Calculated properties

r2SCAN+rVV10 and r2SCAN gives MgMoTeO6 (space group P21212) a most intense Raman peak of 979 cm⁻¹, a strongest Raman peak area as % of total spectral area of 25, a Raman scattering efficiency of the most intense mode of 590 ×10⁻⁹ per cm per sr, a Raman efficiency (total) of 2300 ×10⁻⁹ per cm per sr and a ⟨ε_∞⟩ of 4.23.